r2SCAN predicts that the (001) surface of Sr2Cu(PO4)2 [C2/m] has a γ_surf of 0.43 J/m^2.
r2SCAN+rVV10 predicts that the (0 1 0) face of InGa2As3 [Cc] has a γ_surf of 0.77 J/m^2.
r2SCAN predicts that the (0 2 1) face of AgMoO2(AsO4) [P2_12_12_1] has a γ_surf of 0.43 J/m^2.
r2SCAN+rVV10 predicts that the (010) surface of Bi24AuSb7S48 [P1] has a γ_surf of 0.30 J/m^2.
r2SCAN+rVV10 gives the (210) surface of Na2TlSb [Fm-3m] a γ_surf of 0.46 J/m^2.
r2SCAN predicts that the (10-17) face of Fe4Co3 [R-3m] has a γ_surf of 2.61 J/m^2.
r2SCAN gives the (10-10) face of Hf3SnN2 [P6_3/mmc] a γ_surf of 1.59 J/m^2.
r2SCAN predicts that the (2 0 1) face of Ag13Ga5 [Pm] has a γ_surf of 0.93 J/m^2.
r2SCAN gives the (1 1 -3) face of monoclinic Sr2CaWO6 a γ_surf of 1.17 J/m^2.
r2SCAN+rVV10 gives the (21-30) face of stillwellite-type BaBAsO5 a γ_surf of 0.79 J/m^2.
r2SCAN gives the (01-12) face of ErBiO3 [R3c] a γ_surf of 0.78 J/m^2.
r2SCAN gives the (101) surface of chalcopyrite CdSnAs2 [I-42d] a γ_surf of 0.57 J/m^2.
r2SCAN+rVV10 gives the (2 2 1) face of antiperovskite Tb3AlC a γ_surf of 1.55 J/m^2.
r2SCAN gives the (1 1 0) face of VCuAl2 [P4/mmm] a γ_surf of 2.01 J/m^2.
r2SCAN+rVV10 gives the (0 0 1) face of K3NaSe2 [P2_1/m] a γ_surf of 0.41 J/m^2.
r2SCAN gives the (1 0 1) face of MnNiAs [Pnma] a γ_surf of 1.04 J/m^2.
r2SCAN predicts that the (2 2 1) face of Mo2RuB2 [Pnnm] has a γ_surf of 2.73 J/m^2.
r2SCAN gives the (100) surface of sillimanite (Al2SiO5) [Pnma] a γ_surf of 0.77 J/m^2.
r2SCAN+rVV10 predicts that the (12-32) surface of CO2 [R-3c] has a γ_surf of 0.13 J/m^2.
r2SCAN gives the (001) surface of LiSr2Nb3O10 [I-4m2] a γ_surf of 0.38 J/m^2.
r2SCAN+rVV10 gives the (1 0 2) face of defect chalcopyrite zinc aluminum telluride a γ_surf of 0.57 J/m^2.
r2SCAN+U+rVV10 gives the (1 1 0) face of WMo2O6 [P4_2/mnm] a γ_surf of 1.65 J/m^2.
r2SCAN gives the (01-12) face of Sr3NiPtO6 [R-3c] a γ_surf of 1.18 J/m^2.
r2SCAN+rVV10 gives the (010) surface of SbAsSe3 [P21/c] a γ_surf of 0.19 J/m^2.
r2SCAN gives the (1 0 1) face of BiSc3S6 [Pnma] a γ_surf of 0.66 J/m^2.
r2SCAN gives the (102) surface of DyRhO3 [Pnma] a γ_surf of 2.04 J/m^2.
r2SCAN+rVV10 predicts that the (1 0 0) face of La3CuSi2 [Pnma] has a γ_surf of 1.08 J/m^2.
r2SCAN gives the (1 1 0) face of LaNiAs2 [I-4m2] (treated as non-magnetic) a γ_surf of 0.60 J/m^2.
r2SCAN gives the (310) surface of Na3Ir4Ge4 [I-43m] a γ_surf of 1.20 J/m^2.
r2SCAN+rVV10 predicts that the (0 1 1) face of Nb2C (diniobium carbide) [Pnma] has a γ_surf of 3.04 J/m^2.
r2SCAN gives the (10-12) face of benitoite-type BaSi4O9 a γ_surf of 1.22 J/m^2.
r2SCAN predicts that the (010) surface of CsTlF4 [Pbcm] (remark: perhaps lowered by a distortion) has a γ_surf of 0.34 J/m^2.